DFT results

| formula | space group | system | method | remark | result |
|---|---|---|---|---|---|
| tetragonal NpPd₂Si₂ | I4/mmm | Sb_Si, 1 out of 10 | DFT-LDA | not the ground state | DOS near E_F (about ±0.4 eV) 1.774 states/eV per atom; electron spin polarization in an energy window around E_F 65.56 %; total magnetization of the cell 18.55 Bohr magnetons; largest local spin magnetic moment μ_spin 3.469 Bohr magnetons |
| orthorhombic BaSrIrO₄ | Cmcm | - | SevenNet-l3i5 (machine-learned potential) | - | elastic Debye temperature θ_D 344.8 K |
| InNiSb | F-43m | (110) surface, 4.4 Å film | r2SCAN meta-GGA | - | γ_surf 0.75 J/m^2 |
| CdZnO2 | Pna21 | - | HSEsol | - | calculated electronic band gap 1.51 eV |
| orthorhombic Mg₈AuAl₂ | Immm | Hᵢ (q = 0), 44-site supercell | HSE06 hybrid DFT | - | DOS near E_F (about ±0.4 eV) 0.289 states/eV per atom |
| hexagonal Rh₂Zn₄GeSi(112̄0) slab | P6̄m2 | t_film = 6.1 Å | r2SCAN+SOC | doubtful: the cells may differ in a second way, such as a distortion that only some of them made, so their differences needn't come from the stated change | DOS near E_F (about ±0.2 eV) 0.433 states/eV per atom |
| orthorhombic Fe₅Pt₂PdNi₂(110) slab | Pmmm | t_film = 4.3 Å | r2SCAN meta-GGA | - | total magnetic moment per atom 1.83 μB per atom |
| orthorhombic Ni₂PtAgCu₄ | Pmm2 | - | r2SCAN meta-GGA | - | E_form 0.04 eV atom⁻¹ |
| orthorhombic LaCuIn₂(100) slab | Cmcm | t_film = 9.0 Å | GGA-PBEsol | - | γ_surf 1.11 J/m^2 |
| hexagonal Mn₄AuSiC₂ | P6̄m2 | Si_Mn (q = 0) (site 1 of 2), 32-site supercell | GGA-PBEsol | - | DOS near E_F (about ±0.4 eV) 0.677 states/eV per atom; electron spin polarization in an energy window around E_F -16.46 %; total magnetization of the cell 25.49 Bohr magnetons; largest local spin magnetic moment μ_spin 2.135 Bohr magnetons |
| BiF₂Cl | - | (001)-oriented film, ~14 Å thick, indexed on the ordered crystal's axes, outermost F replaced by Br | DFT-LDA | - | conduction band minimum below the vacuum level 4.88 eV |
| monoclinic Ca₂ZnGa₆ | C2/m | - | GGA-PBEsol | - | bulk modulus K 56 GPa |
| tetragonal MgHfZn | P4/nmm | - | rev-vdW-DF2 | - | DOS near E_F (about ±0.2 eV) 0.547 states/eV per atom |
| tetragonal Sc₄AuGa₃ | P4/mmm | - | SevenNet-l3i5 (machine-learned potential) | - | arithmetic mean of the Voigt and Reuss shear moduli 13.00 GPa; isotropic Young's modulus in the Voigt–Reuss–Hill (VRH) scheme 36.99 GPa; elastic stiffness coefficient c11 88.17 GPa; elastic stiffness coefficient c12 82.04 GPa; elastic stiffness coefficient c13 73.17 GPa; elastic stiffness coefficient c33 90.34 GPa |
| tetragonal NbCoAl₅ | P4/mmm | V_Al (q = 0) (11-fold site), supercell size: 28 atoms, reference: pure elements | TM | doubtful: it includes the strain energy of another functional's geometry | formation energy E_f 1.96 eV |
| orthorhombic Zr₂Fe₈Si₃Ge | Amm2 | - | HISS | doubtful | average volume per atom 14.3 Å^3/atom |
| Mg3ZnMo4O16 | C2 | - | GGA-PBEsol | - | E_form -2.26 eV atom⁻¹ |
| monoclinic Sr₂GaSbP(100) slab | P2₁/m | t_film = 13.9 Å | GGA-PBEsol | - | γ_surf 0.35 J/m^2 |
| rhombohedral HgZn₄SeTe₄(112̄0) slab | R3m | t_film = 8.6 Å | TM | - | conduction band minimum below the vacuum level 3.71 eV |
| tetragonal Mg₂LaInSi | I4mm | Zn_Mg, 1 out of 10 | HSE06 hybrid DFT | - | DOS near E_F (about ±0.4 eV) 0.373 states/eV per atom |
| trigonal BaTiAs₂O₈ | P3̄ | V_As (q = 0), 36-site supercell | HSE06 hybrid DFT | - | calculated widest DOS gap near the Fermi level E_F 3.140 eV; calculated electronic gap between occupied and empty levels 3.140 eV; total magnetization of the cell 1 Bohr magnetons; largest local spin magnetic moment μ_spin 0.393 Bohr magnetons |
| Fe3Sn | P63/mmc | Si substituting for Sn, 1 in 6 | r2SCAN meta-GGA | - | DOS near E_F (about ±0.4 eV) 0.525 states/eV per atom; electron spin polarization in an energy window around E_F -26.80 %; total magnetization of the cell 44.81 Bohr magnetons; largest local spin magnetic moment μ_spin 2.587 Bohr magnetons |
| Ti4Fe5Al | P4/mmm | neutral Ti vacancy (14-fold site), 40-atom cell | r2SCAN+rVV10 | - | DOS near E_F (about ±0.4 eV) 0.430 states/eV per atom; electron spin polarization in an energy window around E_F -31.90 %; total magnetization of the cell 6.42 Bohr magnetons; largest local spin magnetic moment μ_spin 2.202 Bohr magnetons |
| cubic TiRhCu₄ | F4̄3m | Ti_Rh (q = 0), 24-site supercell | SG4 | - | DOS near E_F (about ±0.4 eV) 0.800 states/eV per atom |